| Formula | Symmetry | Case | Method | Remark | Result | measured |
|---|---|---|---|---|---|---|
| Ba3O9UY2 | P63/mmc | compare: mixture | PBE against the same mixture | - | PBE decomposition energy E_d (compound minus competing-phase mixture) 69 meV/atom | - |
| Cl2K2O6 | P21/m | - | DFT-r2SCAN | - | electronic contribution to the dielectric constant from r2SCAN 2.22 | - |
| NpO4Rb2 | I4/mmm | - | DFT-PBE | - | theoretical energy gap 0.68 eV | - |
| LuHBr | R-3m | - | r2SCAN+rVV10 | - | total magnetic moment per atom 0.00 Bohr magnetons per atom | - |
| BiSI (bismuth sulfoiodide) | I41md | - | DFT-r2SCAN | - | total magnetic moment per atom 0.00 Bohr magnetons per atom | - |
| AlBeNb2V4 | P4/mmm | - | DFT-r2SCAN | - | density ρ 5.95 g cm⁻³; energy relative to competing phases 105 meV/atom; cohesive energy 5.00 eV atom⁻¹; electronic DOS g(E_F) 1.05 per eV per atom | - |
| sulvanite copper niobium selenide | P-43m | - | DFT-r2SCAN | - | V/N 22.6 Å^3/atom | - |
| CuPdPt | I4mm | - | DFT-r2SCAN | - | V/N 13.9 Å^3/atom | - |
| hexagonal perovskite rubidium cobalt trichloride | - | - | r2SCAN+U | - | formation energy per atom -1.57 eV atom⁻¹ | - |
| BiI3 | Pm-3m | - | DFT-PBE | - | density ρ 7.11 g cm⁻³; energy relative to competing phases 757 meV/atom; cohesive energy 1.35 eV atom⁻¹; electronic DOS g(E_F) 1.42 per eV per atom | BiI3 (R-3): density 5.64 g/cm³ (printed as specific gravity), cohesive energy 1.62 eV per atom (heats of formation) |
| Mn3O9V2W | P63cm | - | DFT-r2SCAN | - | density ρ 6.08 g cm⁻³; cohesive energy 5.78 eV atom⁻¹ | - |
| GeMn6Sn5Y | P-6m2 | - | DFT-r2SCAN | - | V/N 18.7 Å^3/atom | - |
| CsClO4 (cesium perchlorate) | I41/amd | - | DFT-HSE06 | - | theoretical energy gap 7.61 eV | - |
| In5Nb2Ni9Ti3 | C2 | - | DFT-r2SCAN | - | density ρ 8.50 g cm⁻³; cohesive energy 4.53 eV atom⁻¹; electronic DOS g(E_F) 0.88 per eV per atom | - |
| Co15Cu2Y2 | C2/m | - | DFT-r2SCAN | - | formation energy per atom -0.06 eV atom⁻¹ | - |
| Be2LiN2Na | P-1 | - | r2SCAN+rVV10 | - | formation energy per atom -0.88 eV atom⁻¹ | - |
| Cl6Cs2KSc | P21/c | spin-restricted | r2SCAN+rVV10 | - | formation energy per atom -2.48 eV atom⁻¹ | - |
| HfRe2 | Fd-3m | - | DFT-PBE | - | total magnetic moment per atom 0.00 Bohr magnetons per atom | - |
| CaZn(CO3)2 | R-3 | - | an optimally tuned hybrid (PBE-based) | - | SR exact-exchange weight from optimal tuning 33.5 %; second central moment of the Wannier function used in the tuning procedure 0.95 Å² | - |
| N6TaTiU2 | C2/m | - | DFT-r2SCAN | the magnetic order is undecided | site magnetic moment (max.) 0.79 Bohr magnetons; saturation magnetisation μ_0M_s 0.00 T; unsigned degree of spin polarisation at E_F 0.0 %; energy advantage of parallel spin alignment over the best alternative arrangement -2 meV per magnetic atom | - |
| H9KTcTl | R3 | - | DFT-r2SCAN | - | total magnetic moment per atom 0.00 Bohr magnetons per atom | - |
| Mn2Se4Sn | C2/m | - | DFT-r2SCAN | - | formation energy per atom -0.64 eV atom⁻¹ | - |
| Li2MgO8P2Sr | P-3 | gap: HSE06, wavelength: 589, thickness: 500 | r2SCAN with independent particles and HSE06's gap, where absorption reaches 1 per μm | 0.71 eV above the gap | threshold energy hν for an absorption coefficient of 1 per micron 8.55 eV | - |
| Pd2RuZr6 | I4/mcm | - | DFT-r2SCAN | - | total magnetic moment per atom 0.00 Bohr magnetons per atom | - |